First-principles data

SrScPt2In [I-4m2], neutral Sc vacancy, 25-atom cell, from the pure elements by DFT-r2SCAN -> formation energy E$_{f}$ 2.07 eV